Simulation summary

According to r²SCAN+rVV10, CeFrTe2 (#166) has a largest spin moment within a sphere of 1.05 μB.

At the r²SCAN+U level, Cu5Ba2F14 (#15) shows a largest spin moment within a sphere of 0.80 μB and a best other order less best altermagnet of -2.9 meV per magnetic atom.

According to r²SCAN+U, ZrMnO4 (#13) has a largest spin moment within a sphere of 2.53 μB.

According to r2SCAN meta-GGA, PaNiBaS3 (#63) has a largest spin moment within a sphere of 0.68 μB and a best other order less best altermagnet of -3.0 meV per magnetic atom.

According to r2SCAN meta-GGA, Cu3AgK2F12 (#8) has a largest spin moment within a sphere of 1.08 μB.

At the r2SCAN meta-GGA level, Ti2Cu2In (P4/mbm) shows a largest spin moment within a sphere of 0.47 μB and a best other order less best altermagnet of -3.6 meV per magnetic atom.

At the r2SCAN meta-GGA level, FeSrNaH6 (#216) shows a largest spin moment within a sphere of 0.83 μB.

At the r²SCAN+U level, Mg6ZnVO8 (P4/mmm) shows a largest spin moment within a sphere of 2.19 μB.

At the r2SCAN meta-GGA level, Al2FeZr6H10 (#190) shows a largest spin moment within a sphere of 1.58 μB, a mean spin splitting in the top 1 eV of filled states of 0.013 eV, a mean spin splitting in the bottom 1 eV of empty states of 0.013 eV, a largest spin polarisation of a current of 0.0 % and a best other order less best altermagnet of 0.7 meV per magnetic atom.

According to r²SCAN+U, Co3BiO8 (#12) has a largest spin moment within a sphere of 1.04 μB and a best other order less best altermagnet of -3.7 meV per magnetic atom.

At the r2SCAN meta-GGA level, Ga5Rh6Cr (#65) shows a largest spin moment within a sphere of 3.17 μB.

According to r2SCAN meta-GGA, V4N3 (#139) has a largest spin moment within a sphere of 0.80 μB and a best other order less best altermagnet of -33 meV per magnetic atom.

According to r2SCAN meta-GGA, Os3U2Si5 (#15) has a largest spin moment within a sphere of 2.06 μB and a best other order less best altermagnet of -7.6 meV per magnetic atom.

According to r²SCAN+rVV10, UK5Se5 (#12) has a largest spin moment within a sphere of 1.37 μB.

At the r²SCAN+U level, Cu2AgF6 (#12) shows a largest spin moment within a sphere of 0.79 μB.

According to r2SCAN meta-GGA, AlCr2C MAX phase has a largest spin moment within a sphere of 1.32 μB.